Simulation summary

Compound	Space group	Method	Remark	Surface energy [J/m²]
Cs4 Se9 Sn3 Sr1(13-41)	R3, No. 146	r2SCAN+rVV10	perhaps lowered by a distortion	0.4